Crystal & Symmetry & Method & Result \\
\hline
Sr4Pd5P5 & Cmcm & r2SCAN & interband part of Im ε(ω) at a photon energy of 3 eV 6.7; interband part of Im ε(ω) at a photon energy of 5 eV 5.6 \\
Ni2CoSe4 & Imma & r2SCAN & interband part of Im ε(ω) at a photon energy of 0.5 eV 55; interband part of Im ε(ω) at a photon energy of 0.75 eV 38; interband part of Im ε(ω) at a photon energy of 1 eV 31; interband part of Im ε(ω) at a photon energy of 1.25 eV 27; interband part of Im ε(ω) at a photon energy of 1.5 eV 23; interband part of Im ε(ω) at a photon energy of 2 eV 19 \\
Y5GaS5 & C2/m & r2SCAN & interband part of Im ε(ω) at a photon energy of 3 eV 5.1; interband part of Im ε(ω) at a photon energy of 5 eV 6.0 \\
Nb5Ru10ZnB4 & P4/m & r2SCAN & interband part of Im ε(ω) at a photon energy of 0.5 eV 23; interband part of Im ε(ω) at a photon energy of 0.75 eV 13; interband part of Im ε(ω) at a photon energy of 1 eV 13; interband part of Im ε(ω) at a photon energy of 1.25 eV 20; interband part of Im ε(ω) at a photon energy of 1.5 eV 26; interband part of Im ε(ω) at a photon energy of 2 eV 30 \\
YCu2Se3 & C2/m & r2SCAN & interband part of Im ε(ω) at a photon energy of 3 eV 6.7; interband part of Im ε(ω) at a photon energy of 5 eV 5.6 \\
MgAg2Zn10 & Fmmm & r2SCAN & interband part of Im ε(ω) at a photon energy of 3 eV 9.7; interband part of Im ε(ω) at a photon energy of 5 eV 2.2 \\
RbPTeSe3 & C2/m & r²SCAN+rVV10 & interband part of Im ε(ω) at a photon energy of 3 eV 8.8; interband part of Im ε(ω) at a photon energy of 5 eV 4.1 \\
Zr3Al2 & P4/mbm & r2SCAN & interband part of Im ε(ω) at a photon energy of 0.5 eV 52; interband part of Im ε(ω) at a photon energy of 0.75 eV 29; interband part of Im ε(ω) at a photon energy of 1 eV 21; interband part of Im ε(ω) at a photon energy of 1.25 eV 15; interband part of Im ε(ω) at a photon energy of 1.5 eV 12; interband part of Im ε(ω) at a photon energy of 2 eV 12 \\
Zr2BBi & P63/mmc & r2SCAN & interband part of Im ε(ω) at a photon energy of 3 eV 11; interband part of Im ε(ω) at a photon energy of 5 eV 10 \\
ordered ScSb0.75As0.25 & Cmmm & r2SCAN & interband part of Im ε(ω) at a photon energy of 0.5 eV 6.0; interband part of Im ε(ω) at a photon energy of 0.75 eV 3.9; interband part of Im ε(ω) at a photon energy of 1 eV 14; interband part of Im ε(ω) at a photon energy of 1.25 eV 17; interband part of Im ε(ω) at a photon energy of 1.5 eV 17; interband part of Im ε(ω) at a photon energy of 2 eV 14 \\
Ni12GeB5 & Immm & r2SCAN & interband part of Im ε(ω) at a photon energy of 0.5 eV 122; interband part of Im ε(ω) at a photon energy of 0.75 eV 78; interband part of Im ε(ω) at a photon energy of 1 eV 45; interband part of Im ε(ω) at a photon energy of 1.25 eV 31; interband part of Im ε(ω) at a photon energy of 1.5 eV 27; interband part of Im ε(ω) at a photon energy of 2 eV 20 \\
Ta3Au4 & I4/mmm & r2SCAN & interband part of Im ε(ω) at a photon energy of 3 eV 15; interband part of Im ε(ω) at a photon energy of 5 eV 16 \\